DFT results

[PBEsol] SrMg₂P₂O₈ (space group R-3): elastic modulus C33 = 68.20 GPa, elastic modulus C44 = 48.22 GPa, ν_VRH = 0.218, speed of sound (longitudinal, polycrystalline) = 6.238 km s⁻¹, transverse sound velocity vt of the polycrystalline aggregate = 3.747 km s⁻¹, Debye characteristic temperature from elastic data = 551.4 K
[PBEsol] Ca₃Sc₂Os (space group P4/mmm): elastic modulus C33 = 61.55 GPa, elastic modulus C44 = 17.83 GPa, ν_VRH = 0.278, speed of sound (longitudinal, polycrystalline) = 4.251 km s⁻¹, transverse sound velocity vt of the polycrystalline aggregate = 2.359 km s⁻¹, Debye characteristic temperature from elastic data = 259.4 K
[PBEsol] ZrNi₂B₂ (space group I4/mmm): elastic modulus C33 = 436.9 GPa, elastic modulus C44 = 179.2 GPa, Drude plasma energy ħω_p averaged over directions = 4.847 eV, basal-plane Drude plasma energy ħω_p = 3.909 eV, c-axis unscreened plasma energy = 6.319 eV, directionally averaged resistivity–mean free path product = 9.487 10⁻¹⁶ Ω m²
[r2SCAN] Ba₂MgB₂O₆ (space group R-3m): elastic modulus C33 = 113.2 GPa, elastic modulus C44 = 13.78 GPa, ν_VRH = 0.366, speed of sound (longitudinal, polycrystalline) = 5.250 km s⁻¹, transverse sound velocity vt of the polycrystalline aggregate = 2.410 km s⁻¹, Debye characteristic temperature from elastic data = 349.2 K
[r2SCAN] MgGeN₂ (space group I-42d): elastic modulus C33 = 194.3 GPa, elastic modulus C44 = 147.1 GPa, highest Γ-point phonon frequency of the simulation cell = 753.2 1/cm, ν_VRH = 0.274, speed of sound (longitudinal, polycrystalline) = 7.974 km s⁻¹, transverse sound velocity vt of the polycrystalline aggregate = 4.453 km s⁻¹
[HSE06] MoIrZn (space group P4mm): elastic modulus C33 = 232.8 GPa, elastic modulus C44 = 144.2 GPa, ν_VRH = 0.241, speed of sound (longitudinal, polycrystalline) = 5.218 km s⁻¹, transverse sound velocity vt of the polycrystalline aggregate = 3.047 km s⁻¹, Debye characteristic temperature from elastic data = 413.6 K
[PBEsol] Co2In2Ge (space group P-3m1): elastic modulus C33 = 173.2 GPa, elastic modulus C44 = 81.38 GPa, ν_VRH = 0.303, speed of sound (longitudinal, polycrystalline) = 4.875 km s⁻¹, transverse sound velocity vt of the polycrystalline aggregate = 2.594 km s⁻¹, Debye characteristic temperature from elastic data = 344.9 K
[PBEsol] Zr₂TaSiC₄ (space group P3m1): elastic modulus C33 = 303.3 GPa, elastic modulus C44 = 28.26 GPa, ν_VRH = 0.365, speed of sound (longitudinal, polycrystalline) = 6.050 km s⁻¹, transverse sound velocity vt of the polycrystalline aggregate = 2.791 km s⁻¹, Debye characteristic temperature from elastic data = 388.0 K
[PBEsol] KPtF6 (space group R-3): elastic modulus C33 = 31.16 GPa, elastic modulus C44 = 6.64 GPa, ν_VRH = 0.280, speed of sound (longitudinal, polycrystalline) = 2.300 km s⁻¹, transverse sound velocity vt of the polycrystalline aggregate = 1.271 km s⁻¹, Debye characteristic temperature from elastic data = 171.3 K
[PBEsol] Mg2CdZnO4 (space group P-4m2): elastic modulus C33 = 139.1 GPa, elastic modulus C44 = 52.08 GPa, ν_VRH = 0.372, speed of sound (longitudinal, polycrystalline) = 5.986 km s⁻¹, transverse sound velocity vt of the polycrystalline aggregate = 2.698 km s⁻¹, Debye characteristic temperature from elastic data = 386.8 K
[PBEsol] Rh2ZnB2 (space group I4/mmm): elastic modulus C33 = 327.3 GPa, elastic modulus C44 = 137.4 GPa, Drude plasma energy ħω_p averaged over directions = 3.479 eV, basal-plane Drude plasma energy ħω_p = 4.041 eV, c-axis unscreened plasma energy = 1.907 eV, directionally averaged resistivity–mean free path product = 19.91 10⁻¹⁶ Ω m²
[PBEsol] W₂Ru₂CuAl₃ (space group P4mm): elastic modulus C33 = 291.0 GPa, elastic modulus C44 = 96.01 GPa, ν_VRH = 0.319, speed of sound (longitudinal, polycrystalline) = 5.264 km s⁻¹, transverse sound velocity vt of the polycrystalline aggregate = 2.714 km s⁻¹, Debye characteristic temperature from elastic data = 372.2 K
[PBEsol] Zn₆S₃Se₂Te (space group R3m): elastic modulus C33 = 126.9 GPa, elastic modulus C44 = 25.16 GPa, ν_VRH = 0.306, speed of sound (longitudinal, polycrystalline) = 4.645 km s⁻¹, transverse sound velocity vt of the polycrystalline aggregate = 2.458 km s⁻¹, Debye characteristic temperature from elastic data = 293.6 K
[PBEsol] MoVAl₆ (space group P4/mmm): elastic modulus C33 = 271.4 GPa, elastic modulus C44 = 102.7 GPa, ν_VRH = 0.243
[PBEsol] Sc₂HfIr₂ (space group P-3m1): elastic modulus C33 = 184.8 GPa, elastic modulus C44 = 67.85 GPa, ν_VRH = 0.329, speed of sound (longitudinal, polycrystalline) = 4.434 km s⁻¹, transverse sound velocity vt of the polycrystalline aggregate = 2.241 km s⁻¹, Debye characteristic temperature from elastic data = 278.8 K
[N12] LiGaSe2 (space group I-42d): elastic modulus C33 = 54.97 GPa, elastic modulus C44 = 28.67 GPa, highest Γ-point phonon frequency of the simulation cell = 332.8 1/cm, ν_VRH = 0.292, speed of sound (longitudinal, polycrystalline) = 3.900 km s⁻¹, transverse sound velocity vt of the polycrystalline aggregate = 2.114 km s⁻¹
[PBEsol] Ta4W3 (space group I4/mmm): elastic modulus C33 = 359.6 GPa, elastic modulus C44 = 64.32 GPa, ν_VRH = 0.371, speed of sound (longitudinal, polycrystalline) = 4.369 km s⁻¹, transverse sound velocity vt of the polycrystalline aggregate = 1.976 km s⁻¹, Debye characteristic temperature from elastic data = 259.7 K
[PBEsol] BaCd2AgGe (space group I4mm): elastic modulus C33 = 89.76 GPa, elastic modulus C44 = 31.19 GPa, Drude plasma energy ħω_p averaged over directions = 4.605 eV, basal-plane Drude plasma energy ħω_p = 4.250 eV, c-axis unscreened plasma energy = 5.243 eV, directionally averaged resistivity–mean free path product = 17.79 10⁻¹⁶ Ω m²
[HSE06] CsCd₄Bi₃ (space group P4/mmm): elastic modulus C33 = 24.13 GPa, elastic modulus C44 = 7.83 GPa, ν_VRH = 0.295, speed of sound (longitudinal, polycrystalline) = 2.144 km s⁻¹, transverse sound velocity vt of the polycrystalline aggregate = 1.156 km s⁻¹, Debye characteristic temperature from elastic data = 117.9 K
[PBEsol] LaNiPtGa (space group R3m): elastic modulus C33 = 133.0 GPa, elastic modulus C44 = 22.69 GPa, ν_VRH = 0.348, speed of sound (longitudinal, polycrystalline) = 3.788 km s⁻¹, transverse sound velocity vt of the polycrystalline aggregate = 1.827 km s⁻¹, Debye characteristic temperature from elastic data = 228.5 K
[PBEsol] Mg4HgO5 (space group I4/m): elastic modulus C33 = 249.2 GPa, elastic modulus C44 = 99.67 GPa, ν_VRH = 0.271, speed of sound (longitudinal, polycrystalline) = 6.593 km s⁻¹, transverse sound velocity vt of the polycrystalline aggregate = 3.695 km s⁻¹, Debye characteristic temperature from elastic data = 558.9 K
[LDA] W₃V (space group P4/mmm): elastic modulus C33 = 529.4 GPa, elastic modulus C44 = 128.2 GPa, ν_VRH = 0.305, speed of sound (longitudinal, polycrystalline) = 5.402 km s⁻¹, transverse sound velocity vt of the polycrystalline aggregate = 2.863 km s⁻¹, Debye characteristic temperature from elastic data = 388.8 K
[PBEsol] Ti₄GaSi (space group I422): elastic modulus C33 = 275.0 GPa, elastic modulus C44 = 107.5 GPa, Drude plasma energy ħω_p averaged over directions = 3.448 eV, basal-plane Drude plasma energy ħω_p = 2.936 eV, c-axis unscreened plasma energy = 4.293 eV, directionally averaged resistivity–mean free path product = 12.46 10⁻¹⁶ Ω m²
[N12] CuAlI4 (space group I-4): elastic modulus C33 = 12.65 GPa, elastic modulus C44 = 6.11 GPa, ν_VRH = 0.080, speed of sound (longitudinal, polycrystalline) = 1.513 km s⁻¹, transverse sound velocity vt of the polycrystalline aggregate = 1.022 km s⁻¹, Debye characteristic temperature from elastic data = 96.50 K